DFT results

Sn0.51Ga0.3Hf0.19O1.85 glass / r2SCAN+rVV10 (remark: a learned potential made the glass) / electronic dielectric constant 4.10 / static dielectric constant 14.4
Al0.67Sc0.33Ox glass / r2SCAN+rVV10 (remark: a learned potential made the glass) / electronic dielectric constant 3.29 / static dielectric constant 12.1
Al0.79Sr0.21O1.4 glass / r2SCAN+rVV10 (remark: a learned potential made the glass) / electronic dielectric constant 2.79 / static dielectric constant 9.08
Ge0.3Ga0.25Sn0.25W0.2O2.08 glass / r2SCAN+rVV10 (remark: a learned potential made the glass) / electronic dielectric constant 3.36 / static dielectric constant 9.94
Ge0.72Si0.15Bi0.13O1.94 glass / r2SCAN+rVV10 (remark: a learned potential made the glass; the cells have voids) / electronic dielectric constant 2.76 / static dielectric constant 6.30
glassy 64.8HfO2-13.6Al2O3-21.6MgO (mol%) / r2SCAN+rVV10 (remark: a learned potential made the glass) / electronic dielectric constant 3.78 / static dielectric constant 15.3
lanthanum silicon aluminum oxynitride glass (Si/(La+Si+Al) = 0.34, Al/(La+Si+Al) = 0.3, N/(N+O) = 0.15) / r2SCAN+rVV10 (remark: a learned potential made the glass) / electronic dielectric constant 3.36 / static dielectric constant 14.1
amorphous Hf74Si18Mg8 oxide / r2SCAN+rVV10 (remark: a learned potential made the glass) / electronic dielectric constant 3.82 / static dielectric constant 15.0
amorphous Si50La40B10 oxide / r2SCAN+rVV10 (remark: a learned potential made the glass) / electronic dielectric constant 3.11 / static dielectric constant 13.3
Si0.52Al0.28B0.2O1.76 glass / r2SCAN+rVV10 (remark: a learned potential made the glass) / electronic dielectric constant 2.31 / static dielectric constant 4.91
amorphous Zn69Ga19Sn12 oxide / r2SCAN+rVV10 (remark: a learned potential made the glass) / electronic dielectric constant 4.10 / static dielectric constant 14.0
amorphous Ge31As14Se55 / r2SCAN+rVV10 (remark: a learned potential made the glass) / electronic dielectric constant 8.05 / static dielectric constant 11.8